[SiO(OH)₃]⁻ + C₆H₈O₇ = [Si(C₆H₆O₇)(OH)₃]⁻ + H₂O (aqueous), ligand, in any protonation state: citrate | DLPNO-CCSD(T)/CBS//B3LYP-D4 plus ωB97M-V/SMD solvation with no outer waters (remark: not checked against measurements, and ωB97M-V/SMD's mean absolute error on binding constants is 8.1 log units) | log K at 25 °C: 10.4
first transition state in the aqueous cleavage of the Ti-N bond of Ti(OH)3-NHTi(OH)3 (a cluster model of the oxidised surface of a nitride of Ti) by oxalic acid, 3 further explicit waters, etchant at 1 mol/L, a path on which the metal first binds the new group; at this point: Ti-O forms and H transfer | ωB97M-V/SMD//B3LYP-D4 | Ti-N WBO (bond to leaving group): 0.58 | IAO partial charge of the central Ti: 1.52 e | IAO atomic charge on the departing N atom: -0.94 e | WBI(Ti–O, forming): 0.04
Si(001)-(2×1):H, reaction GeCl2(g) + H* → GeHCl2* (insertion in a surface bond) at a surface Si atom, slab area 2.36 nm² per cell | HSE06-D3(BJ)//r²SCAN+rVV10 (remark: not checked against measurements) | E_ads before reaction (negative = bound): -0.74 eV | reaction energy ΔE (separated reactants → product): -1.17 eV
Si₀.₅Ge₀.₅(100)-(2×1), with one H on each dimer atom, etch step H(g) → H (on its neighbour Si), with the surface's Si-Si parted (the first reaction of H• near the Ge-Si dimer bond of (*Ge)2(*SiH)GeH), 1.22 nm^2 surface supercell | r²SCAN+rVV10 (remark: one random arrangement of the alloy) | length of the newly formed Si-H bond in the product: 1.50 Å
clean (110) facet of W, reaction Hf(NMe2)4 → C8H23HfN4* + H* (by C-H scission; Hf(NMe2)4 = tetrakis(dimethylamido)hafnium) at a full inhibitor layer of aniline (bound by aniline → C6H6N* + ½ H2; 2.0 per nm²), simulation cell cross-section 1.48 nm² | rev-vdW-DF2//r²SCAN+rVV10 (remark: not checked against measurements) | TS energy relative to separated reactants: -0.27 eV | inhibitor-induced shift in transition-state energy (inhibited minus uninhibited surface, each at its best site): 2.77 eV | reaction energy from the separated reactants to the adsorbed products: -1.14 eV
adsorbed CH₃CHC on Si-terminated tetragonal MoSi₂(112) | r²SCAN+rVV10//rev-vdW-DF2 (remark: the same calculation in rev-vdW-DF2 missed its lab check; the surface itself rearranges) | formation energy relative to CH₄(g) and H₂(g): 2.85 eV
a single Ru adatom on Co(0001) with Bi in a quarter of its top layer | transition-state theory on RPBE (remark: not checked against measurements; the adatom is metastable, as it's lower once it enters or rearranges the surface; the added element's arrangement is assumed) | jump rate per path along the easiest diffusion direction at 25 °C: 1100 s⁻¹ | jump rate per path along the easiest diffusion direction at 100 °C: 81000 s⁻¹ | jump rate per path along the easiest diffusion direction at 250 °C: 1.1e+07 s⁻¹ | jump rate per path along the easiest diffusion direction at 400 °C: 1.6e+08 s⁻¹
gas-phase ion-pair formation e⁻ + GeMe2Br → GeMe2⁺ + Br⁻ + e⁻ | ωB97M-V//ωB97X-D3(BJ) (remark: not checked against measurements) | 0 K thermochemical limit for the reaction: 7.06 eV
4H-SiC, chlorine-on-carbon substitution adjacent to the oxygen interstitial, 4H polytype, charge 0, spin 1/2, on the quasi-cubic site of C, about Cs symmetry, nucleus: Si with 3 C at 1.85 Å, 1 Cl at 2.21 Å and 2 Si at 2.59 Å, with the most spin | PBEsol on HSE06 geometries | site spin magnetisation (Voronoi-cell integration): 0.274 electrons
polar orthorhombic (Pca21) Hf0.5Zr0.5O2 with Y on 6.25% of the cation sites, Ti on 3.12% of the cation sites and compensating vacancies on 1.56% of the O sites, stress-free, one quasi-random Zr15Hf14Y2TiO63 cell, uniform polarization reversal with the polar and spacer layers swapping roles | HSE06 on r²SCAN+rVV10 geometries (remark: not checked against measurements) | ferroelectric switching barrier: 34.3 meV per formula unit
reaction Ni(iPr-dad)2* → Ni(CH3CH(CH3)NCHCHNC(CH3)CH3)(iPr-dad)* + H* on Ni/Si-terminated NiSi(111) precovered with 13.0 Si per nm², 1.54 nm² cell, iPr-dad: 1,4-diisopropyl-1,4-diazabutadiene | harmonic transition-state theory on rev-vdW-DF2 (remark: this method missed its lab check on clean surfaces' barriers; the surface itself rearranges; the search may have missed a lower arrangement of the layer) | log10 of the reverse rate coefficient in s⁻¹ per surface site at 300 °C, for unit coverages of the reacting species: -8.5
L12 PdCu₃ (Pm-3m), structure optimized with r2SCAN | LAK + Boltzmann transport with a constant mean free path (remark: the same calculation in r2SCAN missed its lab check) | 1/(e·abs(mean R_H)) at 295 K: 11.3 ×10²² cm⁻³ | Hall-effect mobility at 295 K per nm of carrier mean free path: 0.685 cm² V⁻¹ s⁻¹